Calculations on CsKCeS3 (space group C2/c, #15) with HSE06 yield a calculated direct gap Eg^dir of 2.26 eV, a calculated Eg (with SOC) of 2.13 eV and a calculated SOC-corrected minimum direct gap of 2.14 eV.